Simulation summary

r2SCAN+rVV10 run on initially unpassivated silicon (111), 2×2 adatom model with rest atoms, after adsorbing 11.7 chlorine atoms per nm², cell area 1.53 nm² (remark: a rebuilt layer, which a real surface needn't reach; from a provisional projection) finished: baseline mean ICOHP per surviving Si–Si back bond, prior to modification, surface Si that goes on to bond 1 added Cl = -5.17 eV, final-state average ICOHP of the unbroken back bonds to Si of surface Si atoms having 1 added Cl neighbours = -5.53 eV